According to r2SCAN+rVV10, an MFM capacitor at 0 V (ferroelectric: Pca21 Hf0.5Zr0.5O2 (001), both electrodes: Si-terminated CoSi2 (001)) (16 cation planes thick, ordered alloy, fluorite-type CoSi2 strained to fit the film, abrupt single-domain model, polarization counted from cubic fluorite, planes counted from the interface that the polarization points away from) (remark: not checked against measurements; the electrode is strained by up to 5.1%) has an out-of-plane polar offset Δz(cation–anion) at cation plane 14 of 0.30 Å and an out-of-plane polar offset Δz(cation–anion) at cation plane 15 of 0.28 Å.